Simulation summary

SiIN(C(CH3)(NCH(CH3)2))(CH(CH3)2)* on Ni/Si-terminated NiSi(111) / RPBE//rev-vdW-DF2 (remark: the same calculation in rev-vdW-DF2 missed its lab check; the surface itself rearranges) / formation energy (against CH4(g), NH3(g), SiH4(g), HI(g) and H2(g)): 7.88 eV
Ni(CH2CHCH2) adsorbed on Al/Ni-terminated NiAl(110) / RPBE//rev-vdW-DF2 (remark: the same calculation in rev-vdW-DF2 missed its lab check) / formation energy (against Ni(s), CH4(g) and H2(g)): 3.72 eV